Computed values

[DFT (PBEsol)] B20 CoSi (space group P213), Cu on Co's site (remark: not checked against measurements): lowest principal value of the force dipole tensor (positive when it dilates the crystal) = 3.1 eV, intermediate principal elastic dipole component (sign convention: positive = expansive) = 3.1 eV, elastic dipole tensor, max. principal value (> 0 for expansion) = 5.2 eV
[rev-vdW-DF2] Ir(C2H4)(acac) on Ir(211), acac: acetylacetonate: length of the Ir–O bond in the adsorbed state = 2.22 angstrom